Calculated properties

With transition-state theory on HSE06-D3(BJ)//r2SCAN+rVV10, we obtain for the reaction H* + H* → H2(g) (recombinative desorption) at neighbouring atoms of two dimers in one row (Si-H and Si-H) on H-covered Si(001)-2×1, calculated in a cell of four dimers (1.18 nm² cell) (remark: r2SCAN+rVV10 missed its lab check on barriers) a log10 of the rate constant in s⁻¹ at 400 °C of -3.0, a log10 of the rate constant in s⁻¹ at 600 °C of 1.0, a log10 of the rate constant in s⁻¹ at 800 °C of 3.4 and a log10 of the rate constant in s⁻¹ at 1000 °C of 5.1.